Computed values

r²SCAN with HSE06 band edges run on Al₃YN₄ (Cm), hafnium-on-aluminum substitution (Hf_Al), ordered compound, not a random alloy, Wyckoff site 2a, 4 × N at d_avg = 1.95 Å (remark: a further charge may be stable; this method missed its lab check) finished: highest stable charge state = 1 e, lowest stable defect charge state = 0.00 e
HSE run on Si2ON2 (Cmc21), interstitial Fe (remark: a lower state may be missing; this method missed its lab check) finished: highest stable charge state = 2 e, lowest stable defect charge state = -3 e
r²SCAN with HSE06 band edges run on indium gallium zinc oxide (ZnInGaO₄) (R3m), nitrogen-on-oxygen substitution (N_O), at the 3a Wyckoff position with 3 Ga nearest neighbours, average distance 1.91 Å (remark: this method missed its lab check) finished: highest stable charge state = 1 e, lowest stable defect charge state = -1 e
DD-RSH-CAM run on GeSi3 (P-4m2), Hf on Si's site, an ordered alloy, on the 2g site with 2 Si + 2 Ge neighbours at a mean 2.38 Å (remark: a charge may not be stable; a further charge may be stable; this method missed its lab check) finished: highest stable charge state = 2 e, lowest stable defect charge state = 0.00 e
r²SCAN+rVV10 with HSE06 band edges run on cubic indium arsenide (F4̄3m), nitrogen interstitial (Nᵢ) (remark: a lower state may be missing; this method missed its lab check) finished: highest stable charge state = 1 e, lowest stable defect charge state = 0.00 e
HSE run on zinc-blende gallium phosphide (F4̄3m), tin-on-gallium substitution (Sn_Ga) (remark: a further charge may be stable; this method missed its lab check) finished: highest stable charge state = 1 e, lowest stable defect charge state = 0.00 e
r²SCAN with HSE06 band edges run on orthorhombic tantalum(V) nitride, zinc interstitial (Znᵢ) (remark: a further charge may be stable; a lower state may be missing) finished: highest stable charge state = 2 e, lowest stable defect charge state = 0.00 e
HSE run on ceria (CeO2) (Fm-3m), interstitial H (remark: not checked against measurements) finished: highest stable charge state = 1 e, lowest stable defect charge state = 0.00 e
r²SCAN with HSE06 band edges run on zinc-blende aluminum arsenide, copper interstitial (Cuᵢ) (remark: a lower state may be missing) finished: highest stable charge state = 1 e
HSE run on α-tin monoxide, molybdenum interstitial (Moᵢ) (remark: a lower state may be missing; a charge may not be stable; this method missed its lab check) finished: highest stable charge state = 2 e
HSE run on wurtzite zinc oxide (P6₃mc), tin-on-zinc substitution (Sn_Zn) (remark: a further charge may be stable) finished: highest stable charge state = 2 e, lowest stable defect charge state = 0.00 e
DD-RSH-CAM run on diamond-cubic germanium (Fd3̄m), substitutional copper (Cu_Ge) (remark: a further charge may be stable; this method missed its lab check) finished: highest stable charge state = 0.00 e